First-principles data

When C₄MoNb₂Ti in I-4m2, No. 119 is calculated with WC, the density of states within about 0.4 eV of the Fermi level is 0.426 states/eV per atom.

When the (11-20) face of As₂PtRb₄ in R-3m, No. 166 (5.8 Å film) is calculated with DFT (r2SCAN), the density of states within about 0.2 eV of the Fermi level is 1.115 states/eV per atom.

We ran vdW-DF-C09 on TiAl2 in C2/m and found that its density of states within about 0.4 eV of the Fermi level is 0.480 states/eV per atom.

When lithium metathioborate in I-42d, No. 122 is calculated with DFT-PBEsol, the elastic Debye temperature is 543.6 K.

We ran PET-MAD-S 1.6+D3(BJ) (machine-learned potential) on Ag₃Sc₃Se₄Te₂ in C2/m, No. 12 and found that its energy of formation is -1.18 eV/atom.

We ran vdW-DF2 on the (110) face of Cl₃CrRb in C2/c, No. 15 (12.0 Å film) (remark: not the ground state) and found that its electron affinity is 3.34 eV.

We ran DFT-PBEsol on As_Ge (6-fold site) in Ge₂Ni₃ in P2/c, No. 13 (1 in 12) and found that its density of states within about 0.4 eV of the Fermi level is 0.509 states/eV per atom.

We ran DFT (r2SCAN) on the (100) face of ordered AlP₀.₄Sb₀.₆ in I-4m2, No. 119 (6.2 Å film) and found that its electron affinity is 5.00 eV.